Computed values

Ba$_3$Ga$_3$NbO$_{14}$Si$_2$ (space group P321), shear strain of +3.6% between the [1$\bar{1}$00] and [0001] directions
functional: DFT-PBEsol
mean NN distance: 1.858 Å
minimum distance from Si to its nearest neighbors: 1.606 Å
maximum distance from Si to its first-shell neighbors: 1.660 Å